DFT results

Compound	Space group	System	Method	Electron effective mass m* [mₑ]
CdZnS2	P3m1	+3% biaxial strain in the (0001) plane	PBE+U	0.16
hexagonal GaB5N6	P-62m	-	LDA	0.96